Computed values

| Formula | System | Theory | Remark | Result |
|---|---|---|---|---|
| *Ir(CH2CHCH2)3 → *Ir(CH2CHCH2)2(CH2CHCH) + *H on Ir(211) predosed with hydrogen to 5.5 atoms nm⁻² | A = 1.82 nm² | rev-vdW-DF2 | this method missed its lab check on clean surfaces' barriers; the barrier may be too high, as the path starts above the reactants' lowest state | intrinsic activation energy of the surface step, from the adsorbed reactant 0.60 eV; ΔE_TS relative to the clean surface (gas-phase reference for both) 2.34 eV |
| reaction HCOOH* → HCO* + OH* on Ru(0001) precovered with 1.3 dmbd per nm² | 1.59 nm² cell, dmbd: 2,3-dimethylbutadiene | optB88-vdW//rev-vdW-DF2 | the same calculation in rev-vdW-DF2 missed its lab check on clean surfaces' barriers | intrinsic activation energy of the surface step, from the adsorbed reactant 0.11 eV |
| decomposition of NH3* into NH2* and H* over Rh(111) with MeCp preadsorbed at 1.9 × 10¹⁴ cm⁻² | A = 1.57 nm² | rev-vdW-DF2 | this method missed its lab check on clean surfaces' barriers | intrinsic activation energy of the surface step, from the adsorbed reactant 1.28 eV; reverse activation barrier from the separately adsorbed products 1.21 eV; apparent activation barrier, referenced to the gas-phase reactant 0.41 eV |
| *HCOOH → *CHOH + *O on Mo(110) predosed with oxygen to 6.2 atoms nm⁻² | A = 1.12 nm² | optB88-vdW//rev-vdW-DF2 | the same calculation in rev-vdW-DF2 missed its lab check on clean surfaces' barriers; the barrier may be too high, as the path starts above the reactants' lowest state | intrinsic activation energy of the surface step, from the adsorbed reactant 0.43 eV |